Relaxed structures from a DFT study of interstitial H at the perfect screw dislocation in BN (F-43m)

They can include metastable forms and reference structures, such as a clean host or a free molecule. Learned potentials proposed many of the starting structures, and made any amorphous part.

The defect in the perfect supercell (B288HN288, charge -1), relaxed in r2SCAN:
577
Lattice="13.2641 -12.5055 0 13.2641 12.5055 0 0 0 10.2107" pbc="T T T"
N 13.261 -10.937 -0.001
B 14.733 -10.419 0
N 10.314 -8.851 -0.001
N 14.733 -8.855 -0.001
B 11.787 -8.333 -0.001
B 16.207 -8.336 -0.001
N 7.368 -6.769 -0.001
N 11.787 -6.769 -0.001
N 16.205 -6.773 -0.001
B 17.68 -6.252 -0.001
B 8.841 -6.248 0
B 13.261 -6.25 -0.001
N 8.841 -4.685 0
N 13.261 -4.687 -0.001
B 5.893 -4.166 0
B 10.314 -4.165 0
B 14.736 -4.167 -0.001
B 19.155 -4.169 -0.001
N 5.893 -2.603 0
N 10.315 -2.603 0
N 14.736 -2.605 -0.001
N 19.157 -2.604 -0.001
B 2.943 -2.083 0
B 7.366 -2.081 0
B 11.789 -2.082 0
B 16.212 -2.084 0
B 20.638 -2.082 0.004
N 2.945 -0.519 -0.001
N 7.366 -0.52 -0.001
N 11.79 -0.521 -0.001
N 16.212 -0.521 0
N 25.053 -0.514 -0.001
B 4.417 0.001 0
B 8.84 0.003 -0.001
B 13.265 0 -0.001
B 17.687 0 0
B 22.108 0.006 0.002
B 26.523 0.002 0.001
N 4.417 1.564 -0.001
N 17.686 1.564 0
B 5.891 2.086 0
B 14.739 2.084 -0.001
B 19.16 2.086 0
B 23.578 2.089 0
N 5.889 3.647 -0.001
N 19.159 3.65 -0.001
B 7.365 4.17 0
B 16.213 4.169 -0.001
B 20.632 4.172 -0.001
B 17.686 6.254 -0.001
N 8.842 7.817 0.001
N 17.686 7.818 0
B 11.787 10.422 0.003
N 9.558 5.702 1.241
N 11.097 7.826 1.202
B 12.524 -10.416 1.276
N 12.524 -8.852 1.276
N 16.942 -8.857 1.276
B 9.578 -8.332 1.276
B 13.997 -8.334 1.276
N 9.577 -6.768 1.276
N 13.997 -6.77 1.276
N 18.412 -6.775 1.275
B 15.471 -6.251 1.276
B 19.89 -6.254 1.277
B 6.631 -6.25 1.276
B 11.051 -6.248 1.276
N 6.631 -4.686 1.276
N 11.051 -4.686 1.276
N 15.47 -4.688 1.276
N 19.879 -4.689 1.27
B 8.103 -4.165 1.276
B 12.525 -4.166 1.276
B 16.945 -4.168 1.276
B 21.357 -4.158 1.281
N 3.682 -2.604 1.276
N 8.104 -2.603 1.276
N 12.525 -2.604 1.276
N 16.946 -2.605 1.276
N 21.366 -2.596 1.275
B 5.154 -2.083 1.276
B 9.577 -2.081 1.276
B 14 -2.083 1.276
B 18.424 -2.085 1.276
B 22.859 -2.084 1.303
N 0.735 -0.515 1.276
N 5.154 -0.52 1.276
N 9.578 -0.52 1.276
N 14.001 -0.521 1.276
N 18.422 -0.519 1.276
N 22.839 -0.5 1.27
B 2.205 0.001 1.276
B 6.628 0.002 1.276
B 11.052 0.002 1.276
B 15.476 0 1.276
B 19.899 0.001 1.276
B 24.314 0.006 1.279
N 2.207 1.566 1.276
N 6.627 1.561 1.276
N 11.053 1.562 1.276
N 15.476 1.563 1.276
N 19.896 1.568 1.276
N 24.316 1.574 1.275
B 3.679 2.085 1.276
B 8.101 2.085 1.276
B 12.529 2.083 1.274
B 16.95 2.085 1.276
B 21.37 2.089 1.276
N 8.097 3.64 1.275
N 12.532 3.638 1.272
N 16.95 3.648 1.276
N 21.368 3.654 1.276
B 5.152 4.169 1.276
B 9.573 4.165 1.267
B 14.003 4.168 1.274
B 18.422 4.17 1.276
N 14.01 5.729 1.272
N 18.423 5.734 1.276
B 11.055 6.255 1.274
B 15.475 6.253 1.274
N 15.476 7.816 1.275
B 12.528 8.347 1.263
B 16.945 8.338 1.276
N 12.528 9.909 1.274
B 13.992 10.424 1.277
B 13.257 -12.499 2.552
N 13.263 -10.933 2.552
B 14.733 -10.418 2.552
N 14.734 -8.854 2.552
N 10.314 -8.85 2.552
B 11.787 -8.332 2.552
B 16.207 -8.335 2.552
N 7.368 -6.769 2.552
N 11.787 -6.769 2.552
N 16.205 -6.773 2.552
B 17.68 -6.253 2.552
B 8.841 -6.248 2.552
B 13.261 -6.249 2.552
N 8.841 -4.685 2.552
N 13.261 -4.687 2.552
N 17.677 -4.689 2.552
B 5.892 -4.166 2.552
B 10.314 -4.165 2.552
B 14.735 -4.167 2.552
B 19.154 -4.169 2.552
N 5.893 -2.603 2.552
N 10.315 -2.603 2.552
N 14.736 -2.604 2.552
N 19.155 -2.604 2.552
N 23.579 -2.534 2.552
B 2.941 -2.084 2.552
B 7.366 -2.081 2.552
B 11.789 -2.082 2.552
B 16.212 -2.084 2.552
B 20.638 -2.083 2.552
N 2.944 -0.52 2.552
N 7.366 -0.52 2.552
N 11.79 -0.521 2.552
N 16.211 -0.521 2.552
N 20.632 -0.515 2.552
N 25.06 -0.5 2.552
B 4.415 0 2.552
B 8.84 0.003 2.552
B 13.264 0.001 2.552
B 17.687 0 2.552
B 22.11 0.006 2.552
N 4.415 1.563 2.552
N 8.84 1.562 2.552
N 13.266 1.561 2.552
N 17.686 1.565 2.552
N 22.105 1.574 2.552
B 5.889 2.084 2.552
B 10.316 2.089 2.552
B 14.739 2.085 2.552
B 19.16 2.086 2.552
B 23.579 2.091 2.552
N 5.885 3.642 2.552
N 10.316 3.647 2.552
N 14.74 3.646 2.552
N 19.159 3.651 2.552
B 7.36 4.166 2.552
B 11.801 4.164 2.552
B 16.212 4.17 2.552
B 20.632 4.173 2.552
N 7.349 5.717 2.552
N 11.832 5.702 2.552
N 16.214 5.732 2.552
B 13.272 6.247 2.552
B 8.839 6.256 2.552
B 17.684 6.254 2.552
H 10.315 6.799 2.552
N 8.754 7.827 2.552
N 13.264 7.816 2.552
N 17.685 7.818 2.552
B 10.316 7.978 2.552
B 14.73 8.337 2.552
N 14.736 9.902 2.552
B 11.757 10.421 2.552
B 12.524 -10.416 3.828
N 12.524 -8.852 3.829
N 16.942 -8.857 3.829
B 9.578 -8.332 3.829
B 13.997 -8.334 3.829
N 9.577 -6.768 3.829
N 13.997 -6.77 3.829
N 18.412 -6.775 3.83
B 15.471 -6.251 3.829
B 19.89 -6.254 3.828
B 6.631 -6.25 3.829
B 11.051 -6.248 3.829
N 6.631 -4.686 3.829
N 11.051 -4.686 3.829
N 15.47 -4.688 3.829
N 19.879 -4.689 3.834
B 8.103 -4.165 3.829
B 12.525 -4.166 3.829
B 16.945 -4.168 3.829
B 21.357 -4.158 3.824
N 3.682 -2.604 3.829
N 8.104 -2.603 3.829
N 12.525 -2.604 3.829
N 16.946 -2.605 3.829
N 21.366 -2.596 3.829
B 5.154 -2.083 3.829
B 9.577 -2.081 3.829
B 14 -2.083 3.829
B 18.424 -2.085 3.828
B 22.859 -2.084 3.801
N 0.735 -0.515 3.829
N 5.154 -0.52 3.829
N 9.578 -0.52 3.829
N 14.001 -0.521 3.829
N 18.422 -0.519 3.829
N 22.839 -0.5 3.835
B 2.205 0.001 3.829
B 6.628 0.002 3.829
B 11.052 0.002 3.829
B 15.476 0 3.829
B 19.899 0.001 3.828
B 24.314 0.006 3.826
N 2.207 1.566 3.829
N 6.627 1.561 3.829
N 11.053 1.562 3.829
N 15.476 1.563 3.829
N 19.896 1.568 3.829
N 24.316 1.574 3.829
B 3.679 2.085 3.829
B 8.101 2.085 3.829
B 12.529 2.083 3.83
B 16.95 2.085 3.829
B 21.37 2.089 3.829
N 8.097 3.64 3.83
N 12.532 3.639 3.833
N 16.95 3.648 3.829
N 21.368 3.654 3.829
B 5.152 4.169 3.829
B 9.573 4.165 3.838
B 14.003 4.168 3.83
B 18.422 4.17 3.829
N 14.01 5.729 3.833
N 18.423 5.734 3.829
B 11.055 6.255 3.83
B 15.475 6.253 3.83
N 15.476 7.816 3.829
B 12.528 8.348 3.842
B 16.945 8.338 3.828
N 12.528 9.909 3.831
B 13.992 10.424 3.827
N 9.558 5.702 3.864
N 11.097 7.826 3.903
N 13.261 -10.937 5.105
B 14.733 -10.419 5.105
N 10.314 -8.851 5.106
N 14.733 -8.855 5.105
B 11.787 -8.333 5.105
B 16.207 -8.336 5.105
N 7.368 -6.769 5.105
N 11.787 -6.769 5.105
N 16.205 -6.773 5.106
B 17.68 -6.252 5.105
B 8.841 -6.248 5.105
B 13.261 -6.25 5.105
N 8.841 -4.685 5.105
N 13.261 -4.687 5.105
N 17.678 -4.689 5.107
B 5.893 -4.166 5.105
B 10.314 -4.165 5.105
B 14.736 -4.167 5.105
B 19.155 -4.169 5.105
N 5.893 -2.603 5.105
N 10.315 -2.603 5.105
N 14.736 -2.605 5.105
N 19.157 -2.604 5.105
N 23.581 -2.596 5.107
B 2.943 -2.083 5.105
B 7.366 -2.081 5.105
B 11.789 -2.082 5.105
B 16.212 -2.084 5.105
B 20.638 -2.082 5.101
N 2.945 -0.519 5.105
N 7.366 -0.52 5.105
N 11.79 -0.521 5.105
N 16.212 -0.521 5.105
N 20.632 -0.515 5.106
N 25.053 -0.514 5.105
B 4.417 0.001 5.105
B 8.84 0.003 5.105
B 13.265 0 5.105
B 17.687 0 5.105
B 22.108 0.006 5.103
B 26.523 0.002 5.104
N 4.417 1.564 5.105
N 8.84 1.562 5.106
N 13.266 1.559 5.106
N 17.686 1.564 5.105
N 22.104 1.573 5.107
B 5.891 2.086 5.105
B 10.317 2.084 5.107
B 14.739 2.084 5.105
B 19.16 2.086 5.105
B 23.578 2.089 5.105
N 5.889 3.647 5.106
N 10.318 3.639 5.11
N 14.742 3.645 5.106
N 19.159 3.65 5.105
B 7.365 4.17 5.105
B 11.794 4.165 5.109
B 16.213 4.169 5.105
B 20.632 4.172 5.105
N 7.359 5.73 5.109
N 11.8 5.716 5.118
N 16.216 5.732 5.106
B 8.838 6.247 5.111
B 13.266 6.25 5.108
B 17.686 6.254 5.105
N 8.842 7.817 5.104
N 13.277 7.815 5.113
N 17.686 7.818 5.105
B 10.327 8.347 5.112
B 14.739 8.336 5.108
N 14.738 9.902 5.106
B 11.787 10.422 5.101
B 12.524 -10.419 6.381
N 12.524 -8.854 6.381
N 16.943 -8.857 6.382
B 9.578 -8.332 6.381
B 13.997 -8.335 6.381
N 9.577 -6.769 6.381
N 13.996 -6.771 6.381
N 18.415 -6.773 6.382
B 15.47 -6.251 6.381
B 19.893 -6.252 6.381
B 6.631 -6.249 6.381
B 11.051 -6.249 6.381
N 6.632 -4.686 6.381
N 11.051 -4.686 6.381
N 15.47 -4.688 6.382
N 19.892 -4.689 6.382
B 8.104 -4.165 6.381
B 12.525 -4.166 6.381
B 16.946 -4.168 6.382
B 21.373 -4.168 6.377
N 3.684 -2.604 6.381
N 8.104 -2.603 6.381
N 12.525 -2.604 6.381
N 16.947 -2.605 6.382
N 21.37 -2.603 6.381
B 5.155 -2.082 6.381
B 9.578 -2.081 6.381
B 14.001 -2.084 6.381
B 18.424 -2.084 6.381
B 22.846 -2.082 6.377
N 0.735 -0.519 6.381
N 5.155 -0.519 6.381
N 9.578 -0.52 6.381
N 14.001 -0.522 6.381
N 18.422 -0.519 6.381
N 22.842 -0.514 6.382
B 2.206 0.001 6.381
B 6.629 0.002 6.381
B 11.053 0.001 6.382
B 15.476 0 6.381
B 19.898 0.001 6.381
B 24.315 0.002 6.38
N 2.207 1.565 6.381
N 6.629 1.564 6.381
N 11.054 1.56 6.382
N 15.477 1.562 6.381
N 19.896 1.567 6.382
N 24.315 1.569 6.382
B 3.68 2.086 6.381
B 8.104 2.087 6.381
B 12.53 2.082 6.383
B 16.95 2.084 6.381
B 21.37 2.089 6.381
N 8.103 3.647 6.382
N 12.532 3.64 6.384
N 16.951 3.647 6.381
N 21.368 3.654 6.382
B 5.154 4.17 6.381
B 9.581 4.169 6.382
B 14.004 4.167 6.383
B 18.423 4.17 6.381
N 9.579 5.73 6.387
N 14.008 5.728 6.384
N 18.424 5.734 6.381
B 11.057 6.25 6.383
B 15.477 6.252 6.382
N 11.056 7.815 6.391
N 15.48 7.816 6.383
B 12.529 8.335 6.383
B 16.948 8.338 6.382
N 12.528 9.902 6.383
B 13.998 10.421 6.381
N 13.261 -10.939 7.658
B 14.733 -10.42 7.658
N 10.314 -8.853 7.658
N 14.733 -8.856 7.658
B 11.787 -8.334 7.658
B 16.207 -8.335 7.658
N 7.368 -6.769 7.658
N 11.787 -6.77 7.658
N 16.206 -6.772 7.658
B 13.26 -6.25 7.658
B 17.682 -6.252 7.658
B 8.841 -6.248 7.658
N 8.841 -4.686 7.658
N 13.261 -4.687 7.658
N 17.681 -4.689 7.658
B 5.894 -4.166 7.658
B 10.314 -4.165 7.658
B 14.735 -4.167 7.658
B 19.16 -4.168 7.658
N 5.894 -2.603 7.658
N 10.315 -2.603 7.658
N 14.736 -2.605 7.658
N 19.158 -2.604 7.658
N 23.581 -2.602 7.658
B 2.944 -2.084 7.658
B 7.366 -2.081 7.658
B 11.789 -2.082 7.658
B 16.212 -2.084 7.658
B 20.636 -2.085 7.658
N 2.945 -0.519 7.658
N 7.367 -0.519 7.658
N 11.79 -0.522 7.658
N 16.212 -0.521 7.658
N 20.633 -0.518 7.658
N 25.053 -0.517 7.658
B 4.417 0.002 7.658
B 8.841 0.003 7.658
B 13.265 -0.001 7.658
B 17.687 0 7.658
B 22.108 0.002 7.658
B 26.524 0 7.658
N 4.418 1.565 7.658
N 8.841 1.563 7.658
N 13.267 1.559 7.658
N 17.686 1.564 7.658
N 22.105 1.569 7.658
B 5.892 2.086 7.658
B 10.317 2.085 7.658
B 14.74 2.083 7.658
B 19.16 2.086 7.658
B 23.578 2.087 7.658
N 5.891 3.648 7.658
N 10.318 3.644 7.658
N 14.742 3.644 7.658
N 19.16 3.65 7.658
B 7.367 4.171 7.658
B 11.794 4.166 7.658
B 16.214 4.168 7.658
B 20.632 4.173 7.658
N 7.365 5.732 7.658
N 11.795 5.727 7.658
N 16.216 5.731 7.658
B 8.845 6.254 7.658
B 13.267 6.251 7.658
B 17.687 6.254 7.658
N 8.842 7.816 7.658
N 13.27 7.814 7.658
N 17.688 7.818 7.658
B 10.321 8.335 7.658
B 14.739 8.336 7.658
N 14.739 9.901 7.658
B 11.789 10.42 7.658
B 12.524 -10.419 8.934
N 12.524 -8.854 8.934
N 16.943 -8.857 8.934
B 9.578 -8.332 8.934
B 13.997 -8.335 8.934
N 9.577 -6.769 8.934
N 13.996 -6.771 8.934
N 18.415 -6.773 8.933
B 15.47 -6.251 8.934
B 19.893 -6.252 8.934
B 6.631 -6.249 8.934
B 11.051 -6.249 8.934
N 6.632 -4.686 8.934
N 11.051 -4.686 8.934
N 15.47 -4.688 8.933
N 19.892 -4.689 8.934
B 8.104 -4.165 8.934
B 12.525 -4.166 8.934
B 16.946 -4.168 8.934
B 21.373 -4.168 8.938
N 3.684 -2.604 8.934
N 8.104 -2.603 8.934
N 12.525 -2.604 8.934
N 16.947 -2.605 8.934
N 21.37 -2.603 8.934
B 5.155 -2.082 8.934
B 9.578 -2.081 8.934
B 14.001 -2.084 8.934
B 18.424 -2.084 8.935
B 22.846 -2.082 8.939
N 0.735 -0.519 8.934
N 5.155 -0.519 8.934
N 9.578 -0.52 8.934
N 14.001 -0.522 8.934
N 18.422 -0.519 8.934
N 22.842 -0.514 8.933
B 2.206 0.001 8.934
B 6.629 0.002 8.934
B 11.053 0.001 8.934
B 15.476 0 8.934
B 19.898 0.001 8.934
B 24.315 0.002 8.935
N 2.207 1.565 8.934
N 6.629 1.564 8.934
N 11.054 1.56 8.933
N 15.477 1.562 8.934
N 19.896 1.567 8.934
N 24.315 1.569 8.934
B 3.68 2.086 8.934
B 8.104 2.087 8.934
B 12.53 2.082 8.933
B 16.95 2.084 8.934
B 21.37 2.089 8.934
N 8.103 3.647 8.933
N 12.532 3.64 8.931
N 16.951 3.647 8.934
N 21.368 3.654 8.933
B 5.154 4.17 8.934
B 9.581 4.169 8.933
B 14.004 4.167 8.933
B 18.423 4.17 8.934
N 9.579 5.73 8.928
N 14.008 5.728 8.931
N 18.424 5.734 8.934
B 11.057 6.25 8.933
B 15.477 6.252 8.933
N 11.056 7.815 8.924
N 15.48 7.816 8.932
B 12.529 8.335 8.932
B 16.948 8.338 8.933
N 12.528 9.902 8.933
B 13.998 10.421 8.934
N 17.678 -4.689 10.208
N 23.581 -2.596 10.208
N 20.632 -0.515 10.209
N 8.84 1.562 10.21
N 13.266 1.559 10.209
N 22.104 1.573 10.208
B 10.317 2.084 10.209
N 10.318 3.639 10.205
N 14.742 3.645 10.209
B 11.794 4.165 10.206
N 7.359 5.73 10.206
N 11.8 5.716 10.197
N 16.216 5.732 10.209
B 8.838 6.247 10.204
B 13.266 6.25 10.207
N 13.277 7.815 10.202
B 10.327 8.347 10.203
B 14.739 8.336 10.207
N 14.738 9.902 10.21
